Q: What does DD-RSH-CAM with spin-orbit coupling give for alpha-Bi2O3 (space group P21/c)?
A: The calculated excess of the least direct gap over the band gap by DD-RSH-CAM is 0.18 eV.

Q: What does DD-RSH-CAM with spin-orbit coupling give for β-InGaO₃?
A: The calculated excess of the least direct gap over the band gap by DD-RSH-CAM is 0.12 eV.

Task: estimate the DD-RSH-CAM with spin-orbit coupling result for CuInSiSe₄ (space group I4̄).
Answer: calculated excess of the least direct gap over the band gap by DD-RSH-CAM 0.00 eV

Task: estimate the DD-RSH-CAM with spin-orbit coupling result for Ag₂InGaSe₄ (space group I4̄).
Answer: calculated excess of the least direct gap over the band gap by DD-RSH-CAM 0.00 eV